First-principles data

DFT (LDA) run on rhombohedral ordered Si₀.₅Ge₀.₃Sn₀.₂ [R3m] finished: volume = 23.4 Å³ per atom
PET-OMat-S (machine-learned potential) run on triclinic Mo₈FeW [P1̄] (remark: not the ground state) finished: volume = 15.5 Å³ per atom